In$_{5}$AlNP$_{5}$ (space group Cm, no. 8), neutral missing In atom (V$_\text{In}$) (site 1 of 5), supercell size: 24 atoms / DFT (PBEsol) (remark: doubtful: it relaxed to a cell whose proportions differ from the given one's by over 8%) / net μ$_{spin}$ per cell: 1.962 μ_B / largest single-site spin moment (m$_{max}$): 0.490 μ_B
CdHgGeSe$_{4}$ (space group I-4, no. 82) / B3LYP / theoretical widest band gap in the vicinity of the Fermi level: 1.857 eV / theoretical energy separation between the highest filled and lowest empty states: 1.857 eV
Ni$_{2}$CuTe$_{4}$S$_{2}$ (space group Cm, no. 8) / HSE06+D3(BJ) (remark: doubtful: the cell and its end members may not have kept one structure) / enthalpy of mixing ΔH$_{mix}$ from the C2/m end members Ni$_{2}$CuTe$_{6}$ and Ni$_{2}$CuS$_{6}$: 35.93 meV atom⁻¹
Sc2Ag2SnS6 (space group C2/m), (010) surface, 5.6 Å film / r²SCAN+rVV10 / ionisation energy: 4.99 eV
HfCu$_{2}$Si$_{2}$ (space group I4/mmm, no. 139), (100) facet, 3.7 Å thick film / DFT (LDA) (remark: doubtful: it includes the strain energy of another functional's geometry) / specific surface energy: 2.30 J/m²
Sr$_{2}$NiCu (space group R3m, no. 160), neutral missing Ni atom (V$_\text{Ni}$), supercell size: 28 atoms / BEEF-vdW / DOS near E$_{F}$ (about ±0.4 eV): 0.695 states/eV per atom
Fe4CoNi11 (space group P4/mmm), Cu substituting for Fe (site 3 of 3), 12.5% Cu / DFT (r2SCAN) / DOS near E$_{F}$ (about ±0.4 eV): 0.612 states/eV per atom / spin polarisation of the electronic states near the Fermi level: -58.56 % / net μ$_{spin}$ per cell: 39.92 μ_B / largest single-site spin moment (m$_{max}$): 3.123 μ_B
HfZr2MoC4 (space group R3m), W substituting for Mo, 1 in 4 / hybrid DFT (HSE06) (remark: doubtful: the cells may differ in a second way, such as a distortion that only some of them made, so their differences needn't come from the stated change) / ΔE$_{sub}$: -0.30 eV